Calculated properties

1. RuWO5 (space group Amm2, #38): r2SCAN meta-GGA volume 12.9 Å³ per atom
2. C54-TiSi2: HSE06 hybrid DFT density of states within about 0.2 eV of the Fermi level 0.267 states/eV per atom
3. RuNb2Cr2N5 (space group Imm2): MACE-MPA-0 (machine-learned potential) formation energy -0.44 eV per atom
4. LaPdPb (space group P-6m2, #187): PET-OMAD-S (machine-learned potential) volume 24.8 Å³ per atom
5. MoRh4 (space group I4/mmm): HSE06 hybrid DFT calculated band gap 0.00 eV
6. Ca2BO3F (space group R-3c, #167): B3LYP calculated band gap 5.38 eV
7. PbSnO3 (space group R-3): r2SCAN meta-GGA lattice constant a 5.448 Å, lattice constant c 20.05 Å, density 7.227 g/cm³, mean distance to the nearest neighbour 2.112 Å, shortest distance from Pb to its first shell of neighbours 2.269 Å, longest distance from Pb to its first shell of neighbours 2.269 Å [lab value: PbSnO3 (phase not stated): density 8.1 g/cm³]
8. Cu4GeSb3 (space group Pm-3m): PET-OMAD-S (machine-learned potential) formation energy 0.22 eV per atom
9. La5As4Bi (space group I4/mmm, #139), uniaxial [110] strain of -3%: v2-sregTM density of states within about 0.2 eV of the Fermi level 0.081 states/eV per atom
10. SrCaNI (space group P6_3mc, #186): HSE06 hybrid DFT calculated band gap 3.08 eV
11. K2NaNF6 (space group Fm-3m): SevenNet-0 (machine-learned potential) (remark: without LO-TO splitting) highest zone-center phonon frequency 583 cm⁻¹
12. Ta3Mo5 (space group Imm2, #44), under 4 GPa: r2SCAN+rVV10 density of states within about 0.2 eV of the Fermi level 0.462 states/eV per atom